| formula | symmetry | system | method | result |
|---|---|---|---|---|
| Ag2 As1 I1 Pb1 | P3m1 | (0001) biaxial strain, ε = +0.75% | DFT-PBEsol | calculated E_g^dir 0.516 eV |
| B4 Mo1 Nb1 | Pmmm | - | DFT-PBEsol | formation energy from the elements -0.58 eV/atom |